Crystal & Space group & Method & Result \\
\hline
tetragonal Fe$_6$GaGe & P4/mmm & r2SCAN & number of 4s electrons per germanium atom in filled states 1.5; barycentre of the filled part of the Ge 4s band referenced to the Fermi energy -9.97 eV; number of 4p electrons per germanium atom in filled states 3.3; barycentre of the filled part of the Ge 4p band referenced to the Fermi energy -4.67 eV \\
RhGaGe & Ima2 & r2SCAN & Re(ε) at 633 nm -9.2; ε$_2$ at 633 nm 16 \\